Computed values

Task: estimate the DFT (r2SCAN) result for Cu₂AuAl₂ (space group C2/m).
Answer: states at Fermi level with spin-orbit coupling 0.20 per eV per atom